Simulation summary

HSE06 predicts that interstitial H near the interface of amorphous Al2O3 on β-Ga2O3(-201) (1.2 Å into the amorphous Al2O3 from interface 2, bonded to 1 O at charge +1, bonded to 1 Ga at charge -1) (remark: one site in one model; a metastable level; this method missed its lab check) has a (0/-1) trap energy level above the β-Ga2O3 valence band (E_T − E_V) of 2.21 eV, a transition level below conduction band of β-Ga2O3 (0/-1) of 1.98 eV, a defect level (0/-1) above E_V of a-Al2O3 of 1.50 eV and a depth of the (0/-1) defect level below the conduction band edge of amorphous Al2O3 of 3.94 eV.

RPBE//rev-vdW-DF2 gives an adlayer of N(CH3)2 on Si-terminated tetragonal MoSi2(112) (1.24 nm² cell) (remark: not checked against measurements) a coverage-dependent average formation energy per adsorbate, θ = 0.8 nm⁻², relative to CH4, NH3 and H2 in the gas phase of 1.52 eV, a coverage-dependent average formation energy per adsorbate, θ = 1.6 nm⁻², relative to CH4, NH3 and H2 in the gas phase of 1.55 eV, a coverage-dependent average formation energy per adsorbate, θ = 2.4 nm⁻², relative to CH4, NH3 and H2 in the gas phase of 1.66 eV, a coverage-dependent average formation energy per adsorbate, θ = 3.2 nm⁻², relative to CH4, NH3 and H2 in the gas phase of 1.74 eV, a coverage-dependent average formation energy per adsorbate, θ = 4.0 nm⁻², relative to CH4, NH3 and H2 in the gas phase of 1.89 eV and a coverage-dependent average formation energy per adsorbate, θ = 4.8 nm⁻², relative to CH4, NH3 and H2 in the gas phase of 2.09 eV.

CCSD(T)//ωB97X-D3(BJ) gives the gas-phase ion-pair formation e⁻ + AcOEt → OEt⁻ + CH3CO⁺ + e⁻ (parent molecule: ethyl acetate) (remark: not checked against measurements) a thermochemical threshold E_th(0 K) of 9.52 eV.

r2SCAN-D4/SMD//B3LYP-D4 predicts that the aqueous oxidation of the Si-Si bond of Si(SiH3)3-SiH3 (a cluster model of silicon) by HO2⁻ (3 further explicit waters, etchant at 1 mol/L, multistep oxidation) (remark: this method missed its lab check) has a ΔG‡(TS1) vs. separated reactants (Si–O formation, 25 °C) of 35.4 kJ mol⁻¹, a free energy ΔG of the first reaction intermediate (scissile bond intact) relative to the separate reactants at 25 °C of 20.5 kJ mol⁻¹, a G(TS2) − G(separated reactants) for the Si–Si bond-breaking step at 25 °C of 34.7 kJ mol⁻¹, a second-intermediate free energy ΔG measured from the separate reactants at 25 °C (bond ruptured, nothing bound in its place) of 18.0 kJ mol⁻¹, a Gibbs energy of the third transition state relative to the separated reactants (Si-O forms, O-O breaks and H transfer, 25 °C) of 40.6 kJ/mol and a product-complex free energy at 25 °C, referenced to the free reactants of -465.3 kJ mol⁻¹.